Relaxed structures from a DFT study of Zn on Al's site near the interface of amorphous Al2O3 on amorphous InGaZnO4

They can include metastable forms and reference structures, such as a clean host or a free molecule. Learned potentials proposed many of the starting structures, and made any amorphous part.

A periodic cell (Al51Ga20In20O158Zn21, net moment 1 μB), relaxed in HSE06:
270
Lattice="11 0 0 0 11 0 0 0 25.6374" pbc="T T T"
O 7.584 9.495 0.201
O 0.268 9.93 0.223
Ga 8.313 3.759 0.299
In 2.592 3.975 0.476
O 5.696 7.255 0.615
Zn 6.899 0.241 0.658
Zn 3.551 0.567 0.658
In 9.406 9.089 1.047
O 8.982 5.336 1.074
Ga 5.697 5.358 1.053
In 3.59 7.551 1.056
O 1.409 7.728 1.113
O 5.854 3.258 1.185
In 10.963 6.149 1.154
O 3.846 5.428 1.262
O 3.072 2.234 1.627
O 9.095 2.694 1.619
Zn 0.001 2.903 1.628
O 3.344 9.841 1.585
O 0.406 0.97 1.731
Zn 1.467 9.662 1.821
O 0.93 4.492 2.183
O 5.813 0.308 2.324
O 9.66 7.546 2.518
O 8.811 10.574 2.484
Ga 5.821 2.128 2.568
O 6.381 5.607 2.846
Zn 8.443 5.81 2.924
Ga 10.376 0.303 3.084
O 4.302 7.724 3.068
Ga 2.856 2.037 3.425
Zn 8.859 2.871 3.522
O 0.413 9.733 3.487
In 4.277 9.898 3.464
O 1.07 6.729 3.703
O 7.17 2.064 3.822
O 4.609 2.683 3.879
Zn 5.006 4.694 3.969
Ga 1.361 4.885 3.966
Ga 10.749 7.985 3.951
O 2.912 0.366 4.128
In 7.391 10.924 4.14
O 9.297 4.568 4.26
Zn 2.89 7.131 4.255
In 6.021 7.353 4.29
O 1.65 3.017 4.357
O 6.032 9.409 4.408
O 10.12 1.464 4.486
O 3.22 5.194 4.56
O 7.894 6.927 5.02
Zn 1.616 10.191 5.026
O 2.975 8.841 5.124
Ga 5.71 2.419 5.504
O 6.172 4.224 5.52
O 8.754 10.083 5.509
Zn 0.136 2.963 5.669
O 10.63 8.122 5.745
O 6.579 0.893 5.947
O 0.862 4.917 5.88
In 8.241 5.028 5.952
O 5.057 6.851 6.12
In 2.795 4.045 6.367
In 9.778 0.547 6.496
O 4.144 2.334 6.582
In 8.661 8.246 6.586
Zn 0.28 6.546 6.716
O 0.828 10.744 6.721
In 3.867 8.303 6.931
O 9.741 2.605 7.04
Zn 2.748 0.948 7.103
O 1.499 2.543 7.179
O 4.157 10.4 7.293
Zn 5.631 5.406 7.38
O 9.395 6.314 7.37
O 1.736 7.698 7.606
In 6.37 10.832 7.676
O 7.433 4.437 7.78
O 7.059 8.828 7.816
Ga 0.821 9.31 7.907
O 3.987 4.504 8.003
O 8.441 0.427 8.154
In 8.088 2.562 8.508
Ga 4.411 2.725 8.557
O 10.131 9.053 8.627
O 6.081 1.899 8.66
In 0.247 3.021 8.804
Zn 8.558 5.511 9.009
O 4.196 8.334 9.026
O 3.332 1.173 9.106
Ga 3.885 10.229 9.183
O 5.91 6.116 9.272
O 1.974 9.771 9.341
O 10.964 1.095 9.541
O 9.444 3.795 9.633
Zn 2.249 7.597 9.577
In 6.29 8.143 9.644
O 5.692 10.395 9.791
O 1.664 3.894 10.015
In 9.364 10.935 9.993
Zn 1.666 0.515 10.13
Ga 9.983 7.9 10.124
O 8.323 7.054 10.218
O 4.506 3.439 10.373
Ga 4.691 5.297 10.36
O 0.48 6.917 10.386
Zn 6.131 1.252 10.566
O 8.084 1.509 10.587
O 3.211 6.428 10.765
Ga 2.859 3.019 11.194
O 9.748 9.365 11.287
In 1.179 5.316 11.603
O 2.182 1.404 11.714
In 9.203 2.845 11.726
O 5.88 8.488 11.943
O 3.367 9.353 11.87
O 5.438 5.932 12.023
Zn 7.538 6.259 11.965
Ga 4.215 7.516 11.985
O 5.238 1.221 12.249
O 10.966 3.659 12.264
O 8.116 4.506 12.39
Zn 4.973 10.334 12.41
O 2.833 4.257 12.522
O 10.122 1.075 12.768
Ga 0.944 1.245 13.053
Ga 9.788 8.918 13.08
O 8.282 7.752 13.194
Zn 4.352 4.9 13.431
O 0.534 8.255 13.427
Ga 2.276 9.092 13.356
O 3.273 7.344 13.528
O 0.575 5.593 13.638
Ga 5.914 2.037 13.715
Ga 6.671 8.431 13.75
O 7.764 2.164 13.774
O 1.516 10.729 13.931
O 5.872 3.842 14.03
Al 0.079 3.964 14.059
Al 7.758 4.037 14.052
O 6.217 10.174 14.077
O 1.014 2.487 14.351
O 9.485 9.936 14.553
Al 0.637 6.954 14.652
In 9.299 1.069 14.767
O 9.449 3.76 14.819
O 7.476 5.561 15.026
O 3.064 9.198 15.146
O 5.737 7.593 15.213
Al 3.634 7.482 15.346
O 5.317 1.447 15.408
O 4.13 5.674 15.36
O 10.185 7.227 15.592
O 1.968 6.733 15.743
Al 1.905 10.415 15.676
Al 6.173 10.919 15.677
Al 5.837 5.644 15.814
O 3.08 3.365 15.854
Al 9.816 8.967 15.997
Al 1.415 2.485 16.103
O 0.664 4.23 16.068
Al 2.447 5.009 16.081
Al 8.621 6.485 16.064
O 7.83 0.279 16.201
O 8.183 8.256 16.346
O 2.245 0.957 16.354
O 0.417 9.669 16.413
O 10.527 1.84 16.478
Al 4.591 2.736 16.472
Al 9.843 3.563 16.643
O 5.757 4.078 16.801
O 5.501 9.745 16.794
Al 6.492 8.212 16.89
O 8.101 2.786 17.176
O 8.947 5.121 17.164
O 6.689 6.386 17.331
O 3.949 7.643 17.311
Al 7.318 4.286 17.609
Al 7.924 1.151 17.729
O 2.496 5.163 17.84
O 2.707 10.127 17.772
Al 4.182 9.286 17.881
O 4.264 1.92 17.994
O 1.528 2.555 18.081
Al 0.955 9.566 18.134
Al 2.619 1.015 18.199
Al 2.682 6.832 18.304
O 10.306 3.492 18.491
O 1.319 7.896 18.492
O 6.485 0.588 18.586
Al 10.858 1.776 18.635
Al 1.155 4.272 18.665
O 6.726 8.52 18.671
O 10.206 9.091 18.673
O 0.838 0.218 18.843
O 9.275 0.781 18.797
O 0.124 5.703 18.945
Al 7.226 6.816 19.084
Al 9.45 5.015 19.224
O 7.533 4.653 19.312
O 8.951 6.812 19.269
Al 10.694 7.405 19.278
Al 5.087 1.501 19.539
O 4.628 9.465 19.649
Al 6.385 10.093 19.628
Al 9.429 10.265 19.702
O 3.313 6.664 19.919
O 3.362 0.809 19.966
O 6.064 6.34 20.295
O 1.877 4.202 20.365
O 0.411 1.926 20.46
O 5.952 2.845 20.454
O 7.921 9.907 20.504
Al 0.886 0.211 20.72
Zn 4.808 7.657 20.735
O 1.887 9.702 20.744
Al 6.2 4.635 20.77
O 5.792 0.394 20.898
O 9.756 4.723 20.965
O 0.062 7.46 21.018
Al 3.595 10.274 20.983
Al 2.926 5.446 21.072
O 10.308 10.488 21.171
Al 1.278 2.989 21.495
O 4.383 4.598 21.667
Al 6.647 1.756 21.776
Al 0.049 5.774 21.815
Al 1.606 8.153 21.766
O 3.512 8.479 22.013
O 6.353 8.656 21.98
O 8.283 2.405 22.235
O 1.819 6.292 22.169
Al 7.742 9.738 22.245
O 7.176 4.863 22.325
Al 8.874 4.231 22.425
O 1.045 0.441 22.516
O 2.68 2.48 22.52
O 0.43 3.983 22.646
O 3.899 10.991 22.703
Al 4.153 3.364 22.904
Al 10.644 10.266 22.93
O 7.157 0.219 23.081
O 5.599 2.339 23.121
O 9.793 5.939 23.111
O 9.137 9.106 23.09
Al 2.496 0.872 23.294
O 0.775 8.86 23.282
O 5.03 6.574 23.575
Al 4.139 8.04 23.59
Al 6.551 5.81 23.695
Al 5.406 10.991 23.66
Al 8.648 1.691 23.843
Al 9.3 7.457 23.797
O 5.425 9.237 24.143
O 10.017 0.576 24.18
O 9.31 3.553 24.215
O 7.606 7.163 24.219
Al 0.092 3.941 24.337
O 4.081 3.499 24.668
O 2.864 8.138 24.771
O 2.148 0.549 24.947
Al 5.724 2.694 25.04
Al 1.063 8.418 25.016
O 6.66 4.646 25.087
Al 6.559 8.261 25.14
O 5.204 0.849 25.216
O 7.499 2.003 25.188
O 1.004 5.146 25.219
O 0.596 2.592 25.346
O 10.29 7.666 25.251
Al 0.446 0.769 25.5

A periodic cell (Al51Ga20In20O158Zn21, charge -1), relaxed in HSE06:
270
Lattice="11 0 0 0 11 0 0 0 25.6374" pbc="T T T"
O 7.552 9.442 0.235
O 0.247 9.913 0.237
Ga 8.312 3.727 0.256
Zn 6.771 0.185 0.507
In 2.58 3.902 0.475
Zn 3.637 0.472 0.552
O 5.674 7.139 0.674
O 5.81 3.199 1.14
Ga 5.669 5.262 1.065
O 8.976 5.302 1.083
In 10.939 6.111 1.149
In 3.548 7.475 1.069
In 9.382 9.067 1.065
O 1.347 7.707 1.166
O 3.812 5.351 1.315
O 3.326 9.78 1.547
O 3.089 2.144 1.596
O 9.077 2.674 1.614
Zn 10.973 2.878 1.616
O 0.407 0.952 1.737
Zn 1.456 9.651 1.818
O 5.737 0.264 2.228
O 0.906 4.455 2.2
Ga 5.781 2.069 2.519
O 9.635 7.517 2.541
O 8.832 10.525 2.533
O 6.372 5.541 2.869
Zn 8.432 5.763 2.915
Ga 10.389 0.284 3.095
O 4.28 7.688 3.077
Ga 2.845 1.982 3.388
In 4.284 9.87 3.404
Zn 8.815 2.836 3.503
O 0.423 9.711 3.505
O 1.065 6.696 3.746
O 7.136 1.99 3.779
O 4.599 2.639 3.862
Ga 10.748 7.963 3.948
Zn 4.991 4.643 3.966
Ga 1.364 4.85 3.963
O 2.921 0.321 4.115
In 7.405 10.879 4.133
O 9.269 4.518 4.269
Zn 2.881 7.106 4.28
In 6.008 7.311 4.273
O 1.672 2.976 4.362
O 6.037 9.375 4.359
O 10.111 1.444 4.5
O 3.217 5.165 4.571
O 7.873 6.899 5.04
Zn 1.632 10.162 5.03
O 2.982 8.812 5.147
Ga 5.697 2.37 5.48
O 6.166 4.172 5.526
O 8.741 10.061 5.544
Zn 0.123 2.936 5.654
O 10.623 8.1 5.748
O 6.588 0.863 5.944
O 0.85 4.875 5.88
In 8.222 5 5.955
O 5.064 6.831 6.127
In 2.791 3.995 6.348
In 9.778 0.528 6.507
O 4.142 2.292 6.581
In 8.654 8.215 6.585
Zn 0.28 6.52 6.699
O 0.832 10.723 6.725
In 3.879 8.286 6.941
Zn 2.743 0.92 7.111
O 9.739 2.588 7.054
O 1.491 2.513 7.184
O 4.166 10.384 7.305
Zn 5.621 5.384 7.383
O 9.396 6.292 7.373
O 1.731 7.676 7.618
In 6.378 10.819 7.68
O 7.425 4.432 7.795
O 7.059 8.813 7.824
Ga 0.821 9.29 7.911
O 3.978 4.476 7.985
O 8.442 0.421 8.173
In 8.089 2.559 8.517
Ga 4.413 2.713 8.553
O 10.136 9.053 8.647
O 6.083 1.891 8.665
In 0.248 3.018 8.804
Zn 8.562 5.51 9.016
O 4.2 8.326 9.038
O 3.337 1.163 9.115
Ga 3.89 10.22 9.194
O 5.903 6.11 9.277
O 1.976 9.765 9.345
O 10.973 1.098 9.561
O 9.447 3.795 9.642
Zn 2.248 7.589 9.582
In 6.294 8.136 9.651
O 5.7 10.389 9.797
O 1.656 3.903 10.023
In 9.37 10.942 10.009
Zn 1.675 0.51 10.142
Ga 9.983 7.91 10.146
O 8.324 7.06 10.228
O 4.505 3.446 10.371
Ga 4.697 5.301 10.384
O 0.478 6.924 10.405
Zn 6.137 1.247 10.567
O 8.089 1.517 10.601
O 3.216 6.438 10.779
Ga 2.86 3.034 11.196
O 9.75 9.378 11.309
In 1.176 5.324 11.616
O 2.182 1.422 11.718
In 9.202 2.858 11.746
O 3.376 9.379 11.87
O 5.444 5.949 12.035
Zn 7.545 6.289 11.987
Ga 4.222 7.536 11.992
O 5.889 8.504 11.959
O 5.246 1.239 12.251
O 10.966 3.675 12.285
O 8.131 4.538 12.401
Zn 4.98 10.353 12.425
O 2.842 4.276 12.524
O 10.132 1.09 12.783
Ga 0.953 1.274 13.068
Ga 9.799 8.953 13.11
O 8.293 7.787 13.209
O 0.546 8.288 13.436
Ga 2.289 9.123 13.364
Zn 4.349 4.925 13.456
O 3.284 7.373 13.535
O 0.563 5.627 13.642
Ga 5.93 2.063 13.709
O 7.781 2.196 13.766
Ga 6.683 8.466 13.766
O 1.54 10.763 13.942
O 5.882 3.866 14.022
Al 0.083 3.997 14.082
Al 7.764 4.073 14.063
O 6.237 10.214 14.081
O 1.024 2.521 14.36
O 9.51 9.966 14.59
Al 0.641 6.986 14.661
In 9.313 1.101 14.785
O 9.449 3.788 14.836
O 7.485 5.604 15.03
O 3.098 9.239 15.136
O 5.752 7.633 15.221
O 5.325 1.488 15.404
O 4.146 5.718 15.37
Al 3.648 7.525 15.36
O 10.197 7.263 15.613
O 1.981 6.774 15.734
Al 1.946 10.452 15.69
Al 6.182 10.962 15.684
Al 5.852 5.706 15.831
O 3.091 3.418 15.856
Al 9.848 9.003 16.047
Al 1.429 2.53 16.113
O 0.675 4.276 16.068
Al 2.458 5.061 16.102
Al 8.624 6.53 16.083
O 7.837 0.335 16.203
O 2.267 1.005 16.356
O 8.197 8.302 16.36
O 0.465 9.697 16.416
O 10.537 1.883 16.483
Al 4.605 2.786 16.467
Al 9.842 3.597 16.664
O 5.771 4.128 16.796
O 5.51 9.784 16.787
Al 6.508 8.264 16.911
O 8.099 2.828 17.212
O 8.95 5.158 17.169
O 6.7 6.437 17.34
O 3.972 7.689 17.317
Al 7.318 4.337 17.628
Al 7.924 1.185 17.747
O 2.747 10.166 17.762
O 2.515 5.222 17.859
Al 4.226 9.325 17.919
O 4.279 1.98 17.989
O 1.541 2.605 18.077
Al 1.002 9.602 18.141
Al 2.642 1.062 18.202
Al 2.743 6.883 18.359
O 10.314 3.532 18.499
O 1.356 7.93 18.506
O 6.481 0.611 18.579
Al 10.874 1.816 18.644
O 10.23 9.13 18.628
Al 1.168 4.319 18.676
O 6.706 8.569 18.682
O 0.866 0.259 18.833
O 9.295 0.814 18.789
O 0.129 5.746 18.93
Al 7.234 6.874 19.115
Al 9.455 5.072 19.229
O 7.523 4.765 19.315
O 8.969 6.875 19.252
Al 10.717 7.448 19.27
Al 5.113 1.574 19.535
O 4.638 9.527 19.683
Al 6.386 10.148 19.702
Al 9.448 10.291 19.684
O 3.378 0.856 19.951
O 3.399 6.744 19.958
O 5.964 2.957 20.408
O 1.891 4.248 20.364
O 6.125 6.463 20.4
O 0.433 1.961 20.455
O 7.956 9.919 20.479
Al 0.902 0.244 20.72
O 1.89 9.719 20.723
Al 6.196 4.727 20.803
O 5.854 0.54 20.891
O 9.76 4.761 20.961
O 0.068 7.498 21.009
Zn 4.92 7.778 20.977
Al 3.575 10.309 20.963
Al 2.937 5.512 21.067
O 10.332 10.509 21.149
Al 1.297 3.026 21.495
O 4.381 4.661 21.659
Al 6.655 1.887 21.763
Al 0.038 5.811 21.817
Al 1.603 8.174 21.788
O 3.439 8.464 22.104
O 8.318 2.443 22.219
O 1.796 6.301 22.165
O 6.06 9.22 22.174
Al 7.707 9.757 22.209
O 7.204 4.903 22.333
Al 8.897 4.246 22.443
O 1.068 0.455 22.508
O 2.7 2.501 22.506
O 0.418 3.992 22.646
O 3.905 10.988 22.639
Al 4.152 3.428 22.898
Al 10.639 10.272 22.911
O 9.113 9.1 23.039
O 7.269 0.278 23.116
O 5.669 2.552 23.079
O 9.783 5.982 23.098
Al 2.535 0.879 23.281
O 0.752 8.873 23.296
Al 5.466 10.603 23.441
O 5.035 6.567 23.554
Al 6.554 5.799 23.721
Al 4.08 7.993 23.673
Al 8.56 1.56 23.785
Al 9.256 7.48 23.79
O 10.02 0.556 24.165
O 9.317 3.599 24.223
O 7.563 7.19 24.223
Al 0.089 3.915 24.339
O 5.179 9.172 24.522
O 4.055 3.479 24.664
O 2.751 7.948 24.794
O 2.152 0.517 24.925
O 5.216 0.785 25.002
Al 5.714 2.628 24.957
Al 1.005 8.379 25.031
O 6.666 4.643 25.103
O 7.502 2 25.171
O 0.997 5.112 25.235
Al 6.487 8.207 25.22
O 0.607 2.565 25.347
O 10.248 7.657 25.253
Al 0.453 0.742 25.485

A periodic cell (Al51Ga20In20O158Zn21, charge -1), relaxed in HSE06:
270
Lattice="11 0 0 0 11 0 0 0 25.6374" pbc="T T T"
O 7.568 9.468 0.224
O 0.25 9.913 0.231
Ga 8.326 3.736 0.253
In 2.584 3.96 0.473
Zn 6.849 0.212 0.628
Zn 3.541 0.551 0.635
O 5.693 7.216 0.623
Ga 5.691 5.33 1.048
In 9.394 9.071 1.047
O 8.967 5.321 1.062
In 10.941 6.131 1.127
In 3.578 7.529 1.052
O 1.382 7.709 1.116
O 5.837 3.244 1.177
O 3.836 5.407 1.277
O 3.055 2.216 1.623
O 9.084 2.69 1.612
Zn 10.991 2.886 1.611
O 3.333 9.83 1.582
O 0.39 0.954 1.725
Zn 1.456 9.648 1.812
O 0.907 4.481 2.188
O 5.8 0.294 2.32
O 9.649 7.526 2.522
O 8.812 10.546 2.507
Ga 5.82 2.115 2.558
O 6.377 5.59 2.85
Zn 8.437 5.782 2.906
Ga 10.375 0.291 3.085
O 4.295 7.715 3.064
Ga 2.852 2.024 3.42
Zn 8.854 2.861 3.51
O 0.415 9.72 3.491
In 4.274 9.891 3.453
O 1.074 6.722 3.72
O 7.166 2.049 3.817
O 4.608 2.669 3.873
Ga 10.745 7.972 3.945
Zn 5.002 4.679 3.964
Ga 1.357 4.878 3.96
O 2.911 0.357 4.133
In 7.39 10.909 4.137
O 9.286 4.556 4.261
Zn 2.892 7.123 4.261
In 6.017 7.339 4.282
O 1.656 3.009 4.364
O 6.027 9.396 4.403
O 10.12 1.455 4.489
O 3.219 5.184 4.557
O 7.882 6.92 5.036
Zn 1.615 10.179 5.026
O 2.978 8.835 5.128
Ga 5.706 2.407 5.499
O 6.169 4.21 5.522
O 8.743 10.079 5.527
Zn 0.131 2.958 5.669
O 10.622 8.115 5.74
O 6.576 0.882 5.946
O 0.858 4.91 5.879
In 8.235 5.021 5.954
O 5.053 6.845 6.119
In 2.792 4.031 6.357
In 9.776 0.545 6.5
O 4.141 2.322 6.58
In 8.657 8.237 6.589
Zn 0.281 6.544 6.711
O 0.827 10.739 6.722
In 3.872 8.303 6.933
O 9.735 2.603 7.04
Zn 2.745 0.942 7.106
O 1.494 2.538 7.184
O 4.158 10.399 7.295
Zn 5.627 5.405 7.386
O 9.398 6.309 7.372
O 1.734 7.699 7.609
In 6.376 10.828 7.679
O 7.431 4.441 7.786
O 7.06 8.823 7.825
Ga 0.822 9.312 7.917
O 3.983 4.496 7.991
O 8.442 0.43 8.163
In 8.091 2.567 8.517
Ga 4.412 2.726 8.558
O 10.134 9.059 8.642
O 6.084 1.903 8.663
In 0.249 3.024 8.813
Zn 8.565 5.514 9.016
O 4.2 8.337 9.026
O 3.335 1.173 9.106
Ga 3.89 10.23 9.187
O 5.906 6.117 9.276
O 1.978 9.774 9.347
O 10.973 1.093 9.537
O 9.447 3.796 9.635
Zn 2.256 7.6 9.58
In 6.293 8.143 9.657
O 5.699 10.398 9.787
O 1.666 3.904 10.019
In 9.37 10.939 10.003
Zn 1.673 0.518 10.142
Ga 9.986 7.911 10.145
O 8.329 7.059 10.224
O 4.505 3.444 10.372
Ga 4.7 5.301 10.383
O 0.485 6.927 10.389
Zn 6.137 1.249 10.569
O 8.091 1.513 10.596
O 3.221 6.439 10.768
Ga 2.86 3.033 11.203
O 9.752 9.376 11.307
In 1.18 5.33 11.611
O 2.182 1.418 11.717
In 9.202 2.841 11.76
O 5.892 8.495 11.947
O 3.376 9.365 11.87
O 5.448 5.94 12.032
Zn 7.547 6.276 11.986
Ga 4.226 7.527 11.992
O 5.245 1.225 12.249
O 10.962 3.68 12.265
O 8.117 4.517 12.391
Zn 4.978 10.339 12.432
O 2.847 4.283 12.516
O 10.136 1.081 12.793
Ga 0.959 1.251 13.078
Ga 9.796 8.94 13.11
O 8.29 7.771 13.2
O 0.542 8.275 13.435
Ga 2.288 9.104 13.366
Zn 4.356 4.916 13.459
O 3.287 7.349 13.53
O 0.562 5.624 13.631
Ga 5.928 2.042 13.714
O 7.78 2.174 13.766
Ga 6.683 8.442 13.775
O 1.547 10.744 13.947
O 5.88 3.844 14.018
Al 0.088 3.991 14.066
Al 7.76 4.055 14.057
O 6.231 10.191 14.075
O 1.059 2.533 14.329
O 9.49 9.944 14.59
Al 0.635 6.973 14.665
In 9.299 1.075 14.801
O 9.453 3.778 14.815
O 7.478 5.583 15.022
O 3.112 9.219 15.124
O 5.75 7.61 15.226
O 5.323 1.459 15.402
O 4.149 5.696 15.372
Al 3.658 7.504 15.356
O 10.188 7.239 15.614
O 1.983 6.758 15.729
Al 1.962 10.428 15.704
Al 6.178 10.93 15.684
Al 5.854 5.681 15.841
O 3.099 3.403 15.859
O 0.68 4.264 16.05
Al 1.433 2.519 16.088
Al 2.46 5.044 16.095
Al 8.614 6.502 16.085
Al 9.833 8.981 16.052
O 7.823 0.293 16.22
O 2.27 0.999 16.332
O 10.561 1.871 16.438
O 8.19 8.275 16.361
O 0.456 9.672 16.39
Al 4.603 2.751 16.473
Al 9.845 3.569 16.642
O 5.773 4.094 16.801
O 5.517 9.751 16.789
Al 6.516 8.245 16.943
O 8.104 2.767 17.177
O 8.945 5.119 17.156
O 6.714 6.408 17.338
O 3.963 7.666 17.315
Al 7.333 4.267 17.62
O 2.714 10.139 17.689
Al 7.885 1.135 17.777
O 2.508 5.202 17.853
Al 4.201 9.319 17.886
O 4.276 1.919 17.983
O 1.544 2.584 18.065
Al 0.979 9.571 18.11
Al 2.627 1.036 18.184
Al 2.724 6.864 18.349
O 10.323 3.505 18.478
O 1.337 7.909 18.499
Al 10.886 1.795 18.622
O 10.199 9.096 18.595
O 6.477 0.552 18.658
O 9.331 0.815 18.728
Al 1.166 4.296 18.668
O 6.739 8.517 18.722
O 0.866 0.225 18.809
O 0.119 5.716 18.93
Al 7.223 6.822 19.112
Al 9.454 5.015 19.232
O 7.569 4.627 19.315
O 8.953 6.814 19.284
Al 10.697 7.417 19.267
Al 5.096 1.463 19.526
O 4.572 9.503 19.614
Al 9.488 10.319 19.648
Al 6.361 9.964 19.879
O 3.321 0.828 19.956
O 3.335 6.705 19.964
O 6.031 6.279 20.253
O 0.438 1.928 20.439
O 5.945 2.851 20.429
O 1.88 4.222 20.367
O 8.017 10.184 20.494
Al 0.959 0.218 20.695
O 1.926 9.702 20.733
Al 6.205 4.614 20.759
Zn 4.889 7.666 20.85
O 5.697 0.439 20.959
O 9.767 4.707 20.967
O 0.082 7.46 21.001
Al 3.629 10.282 20.984
Al 2.935 5.465 21.087
O 10.412 10.436 21.098
Al 1.287 2.992 21.487
O 6.247 8.919 21.569
O 4.375 4.599 21.684
Al 6.614 1.775 21.756
Al 0.051 5.777 21.813
Al 1.626 8.155 21.756
O 3.479 8.471 22.052
Al 7.676 9.69 22.146
O 8.264 2.377 22.231
O 1.81 6.283 22.185
O 7.184 4.855 22.314
Al 8.877 4.202 22.428
O 1.037 0.45 22.508
O 2.678 2.474 22.524
O 0.428 3.969 22.643
O 3.878 10.975 22.728
Al 4.144 3.364 22.907
Al 10.632 10.246 22.863
O 9.1 9.087 23.003
O 7.168 0.187 23.118
O 5.613 2.384 23.122
O 9.795 5.954 23.094
Al 2.483 0.865 23.297
O 0.755 8.854 23.274
O 5.049 6.599 23.551
Al 4.131 8.055 23.609
Al 5.4 10.923 23.647
Al 6.551 5.8 23.68
Al 8.538 1.527 23.792
Al 9.287 7.47 23.758
O 9.986 0.523 24.153
O 9.297 3.582 24.205
O 7.589 7.176 24.187
Al 0.074 3.915 24.326
O 5.366 9.233 24.254
O 4.066 3.492 24.673
O 2.836 8.097 24.782
O 2.123 0.531 24.948
Al 5.719 2.686 25.021
Al 1.04 8.405 25.004
O 6.649 4.635 25.076
Al 6.538 8.242 25.146
O 5.191 0.846 25.191
O 7.493 1.98 25.183
O 0.993 5.112 25.22
O 10.264 7.663 25.233
O 0.563 2.562 25.336
Al 0.414 0.743 25.477
